Calculated properties

Compound; Symmetry; System; Theory; Remark; Result
w-Zn0.67Mg0.33O with 12.5% Sc and 6.25% compensating vacancies on the cation sublattice; -; unstressed single-domain crystal, disorder represented by a single Zn23Mg16Sc6O48 quasirandom cell; r2SCAN meta-GGA; "not checked against measurements; functionals disagree widely"; piezoelectric modulus e33 2.12 C/m²
amorphous In-Ga oxide (In:Ga = 2:1); -; "Ga atom (bonded to 5 O; 3.99 Å from the defect) at interstitial H (charge +1; as a hydroxyl; nearest metals In at 2.6 Å, In at 2.6 Å, In at 2.8 Å, Ga at 2.8 Å and Ga at 3.0 Å)"; HSE06 on r²SCAN geometries; "such values missed their lab check; a learned potential made the glass; the sign means little, as η is near 1"; ⁷¹Ga quadrupolar coupling constant C_Q 12.1 MHz
a-Si3N4 with NH2 and NH surface densities of 4.3 and 4.3 nm⁻²; -; "band of the Si-N stretch of NH2 bonded to Si (mixed with the motion of the slab's own bonds; the higher in wavenumber of 2 such; 4 modes per cell) at the reacting site before the step N-H* + SiMe3(NMe2) → N-SiMe3* + HNMe2, slab model with a cell area of 1.2 nm²"; DFT (PBEsol); "such values missed their lab check in r2SCAN+rVV10; one small patch, and a learned potential made the glass"; harmonic freq. (intensity-weighted avg.) 863 cm⁻¹
Co; Fm-3m; Ti-O pair (Ti on Co's site and interstitial O), 108-site supercell, 3.08 Å apart, sharing 3 host neighbours, O beside 6 Co, antiparallel moments; r2SCAN meta-GGA; -; "relaxation volume change ΔV_rel on pairing -0.1 Å^3; largest displacement among the host lattice atoms 0.18 Å; QTAIM atomic charge q(Ti) 1.31 e; d_min(Ti-Co) 2.50 Å; off-centre shift of titanium relative to its lattice site 0.06 Å; QTAIM atomic charge q(O) -1.16 e"
baddeleyite-type hafnium dioxide; -; Li(i)–Ti(Hf) complex, net magnetization 1 μB (q = 0), 2 μB (q = -1); HISS; such values missed their lab check; "vertical emission energy for radiative electron capture at charge state 0 0.09 eV; vertical optical transition energy for electron ionization at q = -1 2.17 eV"
(110) slab in vacuum with 10 cation layers cleaved from bulk rock-salt AlN (space group Fm-3m); -; 2×2 slab, coverage of 2 H2O per 46 Å² on each face; r²SCAN+rVV10; this method missed its lab check; "surface energy per unit area (mean of both faces, relative to the crystal and free H2O at 0 K) 0.5 J m⁻²; adsorption energy per H2O relative to the bare film (negative if favorable) -4.777 eV"
non-crystalline In-Zn oxide of metal composition In:Zn = 1:5; -; "Zn atom (bonded to 4 O; 2.62 Å from the defect) at interstitial H (charge +1; as a hydroxyl; nearest metals Zn at 2.4 Å, Zn at 2.6 Å, Zn at 2.6 Å, Zn at 2.8 Å and Zn at 2.9 Å)"; r2SCAN meta-GGA; "such values missed their lab check; a learned potential made the glass; includes a lasting rearrangement of the glass"; "⁶⁷Zn quadrupolar coupling constant C_Q 23.0 MHz; asymmetry parameter η of the electric field gradient tensor 0.38"
gaseous Ru(dmbd)(CO)2; -; name: dicarbonyl(2,3-dimethylbutadiene)ruthenium; G0W0@ωB97X-D3(BJ)//ωB97X-D3(BJ); not checked against measurements; "binding energy of occupied level 19, counted from the highest, with levels of like energy grouped 21.7 eV; binding energy of occupied level 20, counted from the highest, with levels of like energy grouped 22.9 eV; binding energy of occupied level 21, counted from the highest, with levels of like energy grouped 24.0 eV; binding energy of occupied level 22, counted from the highest, with levels of like energy grouped 26.2 eV; binding energy of occupied level 23, counted from the highest, with levels of like energy grouped 34.0 eV"
cubic ordered AlSb0.75As0.25; P-43m; Pd(Al), ordered alloy, chemical potentials referenced to the elemental phases; HSE06 hybrid DFT; "a hybrid suits this metal reservoir poorly; not checked against measurements"; "defect formation energy E^f for a mid-gap Fermi level 1.41 eV; q minimizing the formation energy E_f(q) at E_F = E_g/2 above the VBM -1 e; energy of formation for net charge +1 with the electron chemical potential at the VBM 1.29 eV; energy of formation for net charge 0 with the electron chemical potential at the VBM 1.50 eV; energy of formation for net charge -1 with the electron chemical potential at the VBM 2.12 eV; energy of formation for net charge -2 with the electron chemical potential at the VBM 3.41 eV"
In at the Σ3 (110) twist grain boundary in bcc Mo; -; one solute atom per 0.84 nm²; r2SCAN meta-GGA; this method missed its lab check; impurity segregation energy from substitutional solution in bulk molybdenum, energetically most favourable site (negative if bound) -0.13 eV
atomic I adsorbed on Si-terminated tetragonal MoSi2(112) precovered with 14.5 F per nm²; -; 1.24 nm² cell; rev-vdW-DF2; "the surface itself rearranges; the layer rearranges into a higher form than its reference, and a lower one may exist; the layer has a lower arrangement that the search missed; may include a further rebuilding of the surface"; nearest surface Si distance from adsorbate I 2.47 Å
O/Ta(110) with 6.5 O atoms nm⁻² adsorbed on the originally clean surface; -; in-plane supercell area: 0.92 nm2; r²SCAN+rVV10; -; back bonds broken per computational cell 0
HCHO adsorbed on the (100) facet of NiAl with Al as the terminating layer; -; -; detailed balance with unit sticking on r²SCAN+rVV10//rev-vdW-DF2; the same calculation in rev-vdW-DF2 missed its lab check on binding energies; "log10 of the rate constant for desorption in s⁻¹ at 200 °C -13.4; log10 of the rate constant for desorption in s⁻¹ at 300 °C -8.0; log10 of the rate constant for desorption in s⁻¹ at 400 °C -4.3"
[Ba(H2PO4)(H2O)7]+ (solvent: water); -; "dodecahedral, singlet, ligand bound by 1 phosphoryl O, protonated at phosphoryl O ×2; ligand, in any protonation state: phosphate"; ωB97M-V/SMD//B3LYP-D4 with 12 explicit outer waters; -; intrinsic atomic orbital charge summed over the explicit outer waters 0.33 e
amorphous-phase TeO2; -; reaction Te-O + H2O → Te-OH + H-O of one molecule with one Te-O bond, single typical site: bond length 2.13 Å, Te under attack with 4 O neighbors, departing O with 2 Te neighbors and a bond angle of 132°; PBE0-D3(BJ) on r²SCAN+rVV10 geometries; a learned potential made the glass; "computed zone-center band gap of the bare supercell before adding the molecule 4.68 eV; computed supercell band gap at Γ with the unreacted molecule nearby 4.61 eV; computed zone-center band gap of the transition-state supercell 4.62 eV; computed cell bandgap at the Γ point after the reaction 4.51 eV"
amorphous In-Ga-Zn-O (In:Ga:Zn = 1:1:2); -; "O atom (bonded to 1 In, 1 Ga and 1 Zn; 3.69 Å from the defect) at interstitial H (charge +1; as a hydroxyl; nearest metals Zn at 2.4 Å, Zn at 2.6 Å, Zn at 2.8 Å, Ga at 2.9 Å and In at 3.0 Å)"; HSE06 on r²SCAN geometries; "such values missed their lab check; a learned potential made the glass; includes a lasting rearrangement of the glass"; ¹⁷O NMR quadrupolar coupling parameter C_Q 5.63 MHz